With r²SCAN+rVV10, we obtain for the reaction C2F3O* → CF3* + CO* at a full inhibitor layer of CF3COOH (bound by CF3COOH → C2OF3* + O* + ½ H2; 3.4 per nm²) on clean tungsten (110) surface (surface cell area 1.48 nm²) a C-C separation in the transition state, bond broken in the reaction of 2.14 Å, a lower bound on the imaginary frequency of the transition state of 297 1/cm and a ZPE correction to E$_{a}$ of -0.06 eV. With r²SCAN+rVV10, we obtain for the reaction C2H2(g) → C2H2* (addition to dangling bonds; one C atom bonds to the bare site) at a bare C atom on 4H-polytype SiC(000$\bar{1}$) otherwise covered by H (co-adsorbed H on an adjacent C, slab supercell with 0.98 nm² surface area per side) a d(C–C) at the TS (bond formed) of 2.35 Å and a lower bound on the imaginary frequency of the transition state of 316 1/cm.